Computed values

Sn2Pb4C3Ge3 (P3m1)
functional: SCAN
density of states within about 0.4 eV of the Fermi energy: 0.305 states/eV per atom

WNb2VO8 (Pmmm)
functional: r2SCAN
density of states within about 0.4 eV of the Fermi energy: 0.409 states/eV per atom
spin polarisation near the Fermi level: 40.50 %
highest spin moment of any atom: 1.785 Bohr magnetons